Computed values

Compound; Symmetry; System; observed; Theory; Result
Ru2CoNiAl4; #166; -; -; PBEsol; "a 4.119 Å; unit-cell edge length c 20.16 Å; ρ_calc 7.195 g/cc; average nearest-neighbor distance 2.504 Å"
GeSi3O8; #5; +1% equibiaxial strain in (001); -; PBEsol; "a 7.151 Å; b lattice parameter 7.144 Å; unit-cell edge length c 6.976 Å; ρ_calc 2.655 g/cc; average nearest-neighbor distance 1.644 Å; shortest O–neighbor distance in the first coordination shell 1.629 Å"
Sr2Tl2NP; #47; at a pressure of 0.5 GPa; -; r2SCAN; "a 4.531 Å; b lattice parameter 4.968 Å; unit-cell edge length c 7.385 Å; ρ_calc 6.283 g/cc; average nearest-neighbor distance 2.581 Å; shortest Sr–neighbor distance in the first coordination shell 2.995 Å"
Mo3WS5Se3; #156; +0.8% equibiaxial strain in (0001); -; PBE+D3(BJ); "a 3.221 Å; unit-cell edge length c 24.58 Å; ρ_calc 6.532 g/cc; average nearest-neighbor distance 2.440 Å; shortest Mo–neighbor distance in the first coordination shell 2.406 Å; longest Mo–X distance (X = first-shell neighbor) 2.526 Å"
TaNbP2; #7; -; -; PBEsol; "a 4.688 Å; b lattice parameter 4.688 Å; unit-cell edge length c 6.111 Å; ρ_calc 8.993 g/cc; average nearest-neighbor distance 2.513 Å; conventional unit-cell parameter β 112.6 °"
MgCdZn2S4; P3m1; -0.75% biaxial strain in the (0001) plane; -; r2SCAN; "a 3.907 Å; unit-cell edge length c 13.03 Å; ρ_calc 3.815 g/cc; average nearest-neighbor distance 2.370 Å; shortest Mg–neighbor distance in the first coordination shell 2.412 Å; longest Mg–X distance (X = first-shell neighbor) 2.451 Å"
Cs2CuF4; #139; at a pressure of 2 GPa; Cs2CuF4 (K2NiF4 type, I4/mmm) at ambient pressure: a = 4.408, c = 14.03 Å; PBEsol; "a 4.194 Å; unit-cell edge length c 13.93 Å; ρ_calc 5.496 g/cc; average nearest-neighbor distance 2.267 Å; mean distance d_avg of the 6 nearest atoms from the Cu site 2.042 Å"
Si7C; P-43m; -; -; PBE; "a 5.201 Å; ρ_calc 2.462 g/cc; average nearest-neighbor distance 2.141 Å; shortest Si–neighbor distance in the first coordination shell 2.023 Å; longest Si–X distance (X = first-shell neighbor) 2.338 Å"
NbW2MoSe8; #25; -1% uniaxial strain parallel to [001]; -; rev-vdW-DF2; "a 3.350 Å; b lattice parameter 12.95 Å; unit-cell edge length c 5.731 Å; ρ_calc 7.939 g/cc; average nearest-neighbor distance 2.546 Å; shortest Se–neighbor distance in the first coordination shell 2.534 Å"
ScMnB2; P63/mmc; -; -; PBE; "a 3.274 Å; unit-cell edge length c 9.714 Å"
ZrTa2; I4/mmm; -; -; PBEsol; "a 3.349 Å; unit-cell edge length c 10.26 Å; ρ_calc 13.08 g/cc; average nearest-neighbor distance 2.844 Å; shortest Ta–neighbor distance in the first coordination shell 2.763 Å; longest Ta–X distance (X = first-shell neighbor) 3.349 Å"
Al2SeS; #187; P-6m2 ordering, 33% unlike pairs; -; r2SCAN+D3(BJ); "a 3.647 Å; unit-cell edge length c 16.12 Å; ρ_calc 2.951 g/cc; average nearest-neighbor distance 2.373 Å"